DFT results

S at the grain boundary of a Σ7 (321)[-111] symmetric tilt bicrystal of bcc Mo, interstitial, 1.08 solute atoms per nm² | DFT (r2SCAN) | minimum S-Mo distance: 2.31 Å | Bader partial charge on the S solute: -1.21 e | expansion normal to the boundary relative to the clean boundary: 0.14 Å